At the PBEsol+U+SOC level, PuOCl (P4/nmm) shows a largest spin moment on one atom of 4.794 μB and a largest orbital moment on one atom, in size of 1.777 μB.

According to DFT-r2SCAN, Sn substituting for Bi in Ca2ScBiO6 (P21/c) (1 in 4) has a substitution energy of -0.7 eV.

At the DFT-HSE06 level, a neutral vacancy on the nitrogen sublattice (VN) (next to 4 Hf, 1 Ti and 1 Zr) in Hf₃Zr₃Ti₂N₈ (Cm) (48 atoms per supercell) shows a density of states within about 0.4 eV of the Fermi level of 0.310 states/eV per atom.

According to MACE-MPA-0 (machine-learned potential), MnAl₃ (P4₂/mnm) has a shear modulus (Hill average) of 57.33 GPa, a Young's modulus (Hill average) of 142.5 GPa, an elastic constant C11 of 152.0 GPa, an elastic constant C12 of 56.19 GPa, an elastic constant C13 of 72.04 GPa and an elastic constant C33 of 126.5 GPa.

At the DFT-r2SCAN level, SrAgAuSnS₄ (C2) shows a volume of 25 Å³/atom.

At the r²SCAN+SOC level, the (001) facet of PtAg₂ (P2/m) (t_film = 12.3 Å) shows a work function of 4.5 eV.

According to DFT-PBEsol, Al₅PAsSb₃ (Imm2) has a longitudinal speed of sound in a polycrystal of 5.224 km/s, a transverse speed of sound in a polycrystal of 2.905 km/s and an elastic Debye temperature of 325.5 K.

According to DFT-r2SCAN, Zn substituting for Al in U3Fe2NiAl3 (P-62m) (1 in 9) (remark: doubtful) has a density of states within about 0.4 eV of the Fermi level of 1.138 states/eV per atom, a spin polarisation near the Fermi level of 47.82 %, a net spin moment of the cell of 12.4 μB and a largest spin moment on one atom of 2.101 μB.

At the r²SCAN+D3(BJ) level, the (001) facet of Ra₂GeO₄ (I4/mmm) (t_film = 13.3 Å) shows an ionization energy of 2.8 eV.

At the HSE06+D3 level, a 2D slab of HfS₂Br₂ (C2/m) (2L) shows an ionization energy of 6.7 eV.

According to DFT-r2SCAN, a neutral vacancy on the antimony sublattice (VSb) in Al₄As₃Sb (I2₁2₁2₁) (32 atoms per supercell, pure elements as reference) has a formation energy of 3.7 eV.

According to DFT-r2SCAN, aluminum at the gallium position (AlGa) (site 2 of 3) in Y₂Pt₃PdGa₄ (C222) (1 out of 12) has a lattice constant a of 5.837 Å, a lattice constant b of 5.848 Å, a lattice constant c of 10.71 Å, a mean distance from the doped site to its 4 nearest neighbours of 2.525 Å and a change in volume per atom of -0.070 %.

According to DFT-r2SCAN, lead at the zirconium position (PbZr) (site 1 of 4) in HfZr₄MoN₆ (P3m1) (1 out of 16) has a substitution energy of 5.9 eV.

At the SevenNet-l3i5 (machine-learned potential) level, copper at the cobalt position (CuCo) in Zr₅CoSb₃ (P6₃/mcm) (1 out of 4) shows a substitution energy of -0.2 eV.

At the optB88-vdW level, the (001) facet of LaIrAl₂ (Cmcm) (t_film = 14.6 Å) shows a density of states within about 0.2 eV of the Fermi level of 0.631 states/eV per atom.

At the DFT-r2SCAN level, Co2InSn2Pb (Cmmm) shows a density of 10.02 g/cm³, a mean distance to the nearest neighbour of 2.695 Å, a lattice constant a of 9.022 Å, a lattice constant b of 9.029 Å, a lattice constant c of 5.511 Å and a mean distance from In to its 4 nearest neighbours of 2.762 Å.

At the DFT-HSE06 level, the (112̄0) facet of HfTa₂NbN₄ (P3m1) (t_film = 6.0 Å) shows a work function of 4.0 eV.

According to PET-MAD-S 1.6 (machine-learned potential), Al substituting for Si in Ta2RuSi2 (C2/m) (1 in 12) has a substitution energy of 0.8 eV.

According to DFT-HSE06, the (110) facet of LuAg₄ (I4/m) (t_film = 9.4 Å) has a work function of 4.1 eV.

At the DFT-r2SCAN level, the (100) surface of Na2CrO4 (I-42m) (13.8 Å film) shows a computed smallest direct gap of 2.976 eV.

According to mBEEF, a neutral Ti-on-W antisite in TiWB2 (Amm2) (28-atom cell) has a density of states within about 0.4 eV of the Fermi level of 0.228 states/eV per atom.

At the SOGGA11 level, yttrium at the strontium position (YSr) (next to 6 P and 8 Pd) in Sr₂Pd₃P₃ (Immm) (1 out of 8) shows a density of states within about 0.4 eV of the Fermi level of 0.373 states/eV per atom.

According to DFT-PBEsol, the (010) facet of MgPb₄S₄Se (C2/m) (t_film = 8.2 Å) has a surface energy of 0.4 J/m2.

At the DFT (LDA) level, the (100) facet of NiFe (P4/nmm) (t_film = 7.3 Å) shows a work function of 4.7 eV.